Computed values

MgZrO3 (R-3); derived from first-order quasi-harmonic phonons in HSE06 (with r²SCAN's k-mesh correction); thermoelastic relaxation strength at room temperature (HSE06) 11.12 parts per thousand